Simulation summary

Li + Ta system (two neutral atoms in free space), different orbitals for different spins, lowest state found by scalar-relativistic LDA (remark: unlike r2SCAN's) -> net number of unpaired electrons at 0.3 Å 2, net number of unpaired electrons at 0.35 Å 0.00, net number of unpaired electrons at 0.4 Å 0.00, net number of unpaired electrons at 1.6 Å 0.00
an isolated pair of neutral Cd and Lu atoms, lowest electronic state found, spin-unrestricted by scalar-relativistic LDA (remark: unlike r2SCAN's) -> net number of unpaired electrons at 2 Å 1